{"compound": "ZnCoSe2", "space_group": "P-4m2", "method": "r²SCAN", "D_calc [g/cc]": 5.33, "signed distance to the hull of all other phases (positive above) [meV per atom]": 3, "cohesive energy of the solid [eV/atom]": 3.38}
{"compound": "Cd3Cr2O6", "space_group": "C2/m", "method": "r²SCAN+U", "D_calc [g/cc]": 6.76}
{"compound": "PuNb2Si2Sb2", "space_group": "I4/mmm", "method": "PBE", "D_calc [g/cc]": 8.58, "signed distance to the hull of all other phases (positive above) [meV per atom]": 111, "cohesive energy of the solid [eV/atom]": 5.02, "DOS at E_F [per eV per atom]": 0.77}
{"compound": "Cu(IO3)2", "space_group": "P21/m", "method": "r²SCAN+rVV10", "D_calc [g/cc]": 5.43, "signed distance to the hull of all other phases (positive above) [meV per atom]": -55, "cohesive energy of the solid [eV/atom]": 3.14, "experiment": "Cu(IO3)2 (phase not stated): density = 5.241 g/cm³ (monoclinic)"}
{"compound": "K2Si2O5", "space_group": "Cm", "method": "r²SCAN", "D_calc [g/cc]": 2.61, "cohesive energy of the solid [eV/atom]": 5.45, "experiment": "K2Si2O5 (phase not stated): density = 2.456 g/cm³ (298 K)"}
{"compound": "BaCaCl4", "space_group": "P2_1/c", "method": "r²SCAN+rVV10", "D_calc [g/cc]": 2.95, "cohesive energy of the solid [eV/atom]": 4.50}
{"compound": "LiMnF3", "space_group": "R3", "method": "r²SCAN", "D_calc [g/cc]": 3.52, "cohesive energy of the solid [eV/atom]": 4.45}
{"compound": "Al7CrO10(OH)4", "space_group": "P21", "method": "r²SCAN+U", "D_calc [g/cc]": 3.88, "signed distance to the hull of all other phases (positive above) [meV per atom]": 24}
{"compound": "Tl2PbCl4", "space_group": "I-42d", "method": "r²SCAN+rVV10", "D_calc [g/cc]": 6.49, "signed distance to the hull of all other phases (positive above) [meV per atom]": 27, "cohesive energy of the solid [eV/atom]": 3.17}
{"compound": "Sc2RuGa", "space_group": "Fm-3m", "method": "PBE", "D_calc [g/cc]": 6.14, "signed distance to the hull of all other phases (positive above) [meV per atom]": 61, "cohesive energy of the solid [eV/atom]": 4.99, "DOS at E_F [per eV per atom]": 0.52}
{"compound": "RbCr2F6", "space_group": "Pnma", "method": "r²SCAN+U", "D_calc [g/cc]": 3.86, "signed distance to the hull of all other phases (positive above) [meV per atom]": -9}
{"compound": "LaHSe", "space_group": "P6_3/mmc", "method": "PBE", "D_calc [g/cc]": 6.12, "signed distance to the hull of all other phases (positive above) [meV per atom]": -136, "cohesive energy of the solid [eV/atom]": 4.56}